Calculations on monoclinic Sc4SbS4 (space group C2/m) with DFT-r2SCAN yield a density of states within about 0.4 eV of the Fermi level of 0.329 states/eV per atom.
Calculations on 1T-silicon ditelluride with vdW-DF-C09 yield a density of states within about 0.4 eV of the Fermi level of 0.431 states/eV per atom.
With v2-sregTM, we obtain for hexagonal InZr3N2 (space group P63/mmc) a density of states within about 0.4 eV of the Fermi level of 0.491 states/eV per atom.
With DFT-r2SCAN, we obtain for a neutral Ni-on-Co antisite (next to 10 Co and 2 Ni) in Co8Ni (space group I4/mmm) (27-atom cell) a density of states within about 0.4 eV of the Fermi level of 0.858 states/eV per atom, a spin polarisation near the Fermi level of -67.74 %, a net spin moment of the cell of 45.92 μB and a largest spin moment on one atom of 1.966 μB.